Sr2AlS3 [P-1, triclinic]
functional: DFT (r2SCAN)
energy of formation: -1.90 eV per atom

Nb3Ge5 [Immm, orthorhombic]
functional: DFT (r2SCAN)
volume: 16.7 Å³ per atom